Computed values

Calculations on InAl3P4 (space group P-43m) with HSE06 hybrid DFT yield a calculated minimum direct energy gap of 2.41 eV.

Calculations on orthorhombic Ba2SiO4 (space group Pnma) with HSE06 hybrid DFT yield a calculated minimum direct energy gap of 6.42 eV.